Calculated properties

* amorphous InGaZnO4 (cooled at 270 K/ps), O atom (neighbours Ga at 1.86 Å (which has 4 O), Ga at 1.88 Å (5 O), In at 2.22 Å (6 O)), defect-free, quenched sample 7, 1 eV broadening, energy scale calibrated to ZnO's measured peak: r2SCAN with a full core hole (remark: not checked against measurements; a learned potential made the glass) O K-edge absorption cross section at the 1st of 3 peaks 1.54 Mb, absolute height of the 2nd of 3 peaks in the oxygen K-edge absorption spectrum 0.67 Mb, O K-edge XANES peak cross-section (peak 3 of 3) 0.43 Mb